{"compound": "Li2CdNb2O7", "space_group": "I4/mmm", "system": "on the lattice of Li2SrNb2O7", "method": "PBE", "m_e* [mₑ]": 0.45}
{"compound": "aluminum niobate", "space_group": "Imm2, orthorhombic", "method": "PBEsol", "remark": "doubtful", "m_e* [mₑ]": 1.45}